Calculated properties

hybrid DFT (HSE06) run on orthorhombic MgPtPdAg intermetallic [Pmmm], Mg_Pd×, 32-atom supercell finished: DOS within ~0.4 eV of EF = 0.235 states/eV per atom